Simulation summary

Task: estimate the DSH result for K5CoSeO2 [P4/mmm, no. 123].
Answer: computed E_LUMO − E_HOMO 1.641 eV and max. atomic spin moment m_s 2.305 μB